DFT results

- Ta [Im-3m], free-standing 0.79 nm diameter [100] nanowire, 9 atoms per repeat: PBEsol + non-self-consistent spin-orbit coupling on rescaled r2SCAN geometries (remark: functionals differ widely on its moments; its moments gain little, and may vanish with more k-points) density of states at the Fermi level 1.45 states/(eV atom)
- tetragonal TaP [I4_1md], free-standing 0.78 nm diameter [100] nanowire, modeled as a periodic Ta5P5 cell of 10 atoms: PBEsol on rescaled r2SCAN geometries density of states at the Fermi level 0.300 states/(eV atom)
- cubic RhAl [Pm-3m], free-standing 0.48 nm diameter [100] nanowire, modeled as a periodic Al2Rh2 cell of 4 atoms: RPBE on rescaled r2SCAN geometries density of states at the Fermi level 0.408 states/(eV atom)
- cubic NiSi2 [Fm-3m], randomly placed Si vacancies, 5.8 defects per 100 lattice sites, i.e. 9% of the Si sublattice: PBEsol density of states at the Fermi level 0.24 states/(eV atom)